formula, space group, system, functional, remark, D(E) averaged from about 0.4 eV below to about 0.4 eV above EF [states/eV per atom], spin polarization around the Fermi energy [%], maximum local spin moment [μ_B]
orthorhombic CoMn₇B₄ (cobalt manganese boride), "Amm2, orthorhombic", at the lattice parameters of CoNi₇B₄, PBEsol, doubtful, 1.020, 15.69, 1.080